{"formula": "RaO", "case": "(11-20) film, about 12 Å thick, with Ba for the outermost Ra", "xc": "r2SCAN meta-GGA", "calculated VBM–CBM gap [eV]": 1.55}
{"formula": "Sc2TiMnSi2", "sg": "P-4m2", "case": "(001) surface, 14.1 Å film", "xc": "MS0", "remark": "doubtful", "calculated VBM–CBM gap [eV]": 0.00}
{"formula": "Rh2As2TeSe", "sg": "P2_1, #4", "xc": "r²SCAN+D3(BJ)+SOC", "calculated VBM–CBM gap [eV]": 0.61}
{"formula": "RbKIn2Sb2H2", "sg": "Pm, #6", "xc": "PBEsol0", "calculated VBM–CBM gap [eV]": 1.97}